DFT results

Task: estimate the HSE result for Ca3Mn3(AsO4)4 (P21/c, monoclinic).
Answer: calculated minimum direct band gap 3.85 eV